Calculated properties

With DFT (PBEsol), we obtain for Co2AgCu intermetallic (I-4m2) a formation energy of 0.21 eV per atom.

Calculations on SnHf4S8Te2 (P3m1) with r2SCAN+rVV10 yield a formation energy of -1.45 eV per atom.

With DFT (r2SCAN), we obtain for the ruthenium gallium germanide Ru8GaGe2 (Immm) a formation energy of 0.10 eV per atom.

With PET-OMat-S (machine-learned potential), we obtain for Co3CuAl4 intermetallic (Pmmm) a formation energy of -0.49 eV per atom.

Calculations on Zr4CN (I-4m2) with DFT (r2SCAN) yield a formation energy of -1.07 eV per atom.

With DFT (r2SCAN), we obtain for ordered Li3As0.5P0.5 (P-6m2) a formation energy of -0.80 eV per atom.

Calculations on HfTaAl intermetallic (P63/mmc) with DFT (PBEsol) yield a formation energy of -0.24 eV per atom.

With rev-vdW-DF2, we obtain for LaPd5Al4 intermetallic (P4/mmm) (remark: doubtful: it includes the strain energy of another functional's geometry) a formation energy of -0.81 eV per atom.

Calculations on CuAgAl2S3Te (P1) (P1 order with 50% unlike pairs) with PET-OMat-S (machine-learned potential) yield a formation energy of -0.60 eV per atom.

Calculations on the hafnium titanium silicide HfTiSi (P4/nmm) with DFT (r2SCAN) yield a formation energy of -0.43 eV per atom.

Calculations on the yttrium copper silicide YCuSi (P63/mmc) with DFT (PBEsol) yield a formation energy of -0.73 eV per atom.

Calculations on the vanadium telluride V3Te4 (C2/m) with BEEF-vdW (remark: doubtful: it includes the strain energy of another functional's geometry) yield a formation energy of -0.22 eV per atom.

With DFT (PBEsol), we obtain for Cs3Li3As2 (R-3m) a formation energy of -0.49 eV per atom.

With DFT (PBEsol), we obtain for the sodium nickel thallium fluoride NaNiTl2F6 (I4/mmm) a formation energy of -1.90 eV per atom.

With hybrid DFT (HSE06), we obtain for the calcium cadmium telluride Ca2CdTe3 (Immm) (remark: doubtful: it includes the strain energy of another functional's geometry) a formation energy of -1.31 eV per atom.

With DFT (PBEsol), we obtain for Y8FeSb3Te4 (R-3m) a formation energy of -1.09 eV per atom.

With LAK, we obtain for ordered Sr0.5Ca0.5B2C2 (P4/nbm) (remark: doubtful: it includes the strain energy of another functional's geometry) a formation energy of -0.42 eV per atom.

With LAK, we obtain for the tantalum molybdenum oxide Ta2MoO8 (Cmmm) (remark: doubtful: it includes the strain energy of another functional's geometry) a formation energy of -2.80 eV per atom.

Calculations on TlBiSeTe (P-6m2) with PET-OMat-S (machine-learned potential) yield a formation energy of -0.36 eV per atom.

With rMS-RPBEl, we obtain for PdCaBN (P4/nmm) a formation energy of -0.88 eV per atom.

Calculations on WNi3 intermetallic (Pmmn) with TM yield a formation energy of -0.09 eV per atom.

Calculations on the nickel copper zinc selenide NiCuZn2Se4 (I-42m) with DFT (LDA) yield a formation energy of -0.19 eV per atom.

With DFT (PBEsol), we obtain for LiTiPb2O6 (I4/m) a formation energy of -1.56 eV per atom.

Calculations on ZrTiCu intermetallic (P4/nmm) with SevenNet-l3i5 (machine-learned potential) yield a formation energy of -0.16 eV per atom.

With MACE-MPA-0 (machine-learned potential), we obtain for the tin sulfide Sn5S7 (P-3m1) (remark: doubtful: it includes the strain energy of another functional's geometry) a formation energy of -0.33 eV per atom.

With DFT (r2SCAN), we obtain for the bismuth selenide Bi6Se5 (C2/m) a formation energy of -0.15 eV per atom.

Calculations on InGa4P4Sb (Imm2) with PET-MAD-S 1.6+D3(BJ) (machine-learned potential) yield a formation energy of -0.38 eV per atom.

Calculations on the titanium niobium molybdenum silicide Ti2NbMoSi4 (Pmmm) with DFT (PBEsol) yield a formation energy of -0.48 eV per atom.

Calculations on MgTaCo2 (Fm-3m) with DFT (LDA) (remark: doubtful) yield a formation energy of -0.17 eV per atom.

Calculations on Y3Cd2Al7 intermetallic (R-3m) with vdW-DF2 yield a formation energy of -0.33 eV per atom.

Calculations on GaFe intermetallic (Pm-3m) with MACE-MPA-0 (machine-learned potential) yield a formation energy of -0.06 eV per atom.

With DFT (r2SCAN), we obtain for Co7Ga intermetallic (I4/mmm) (remark: doubtful) a formation energy of -0.05 eV per atom.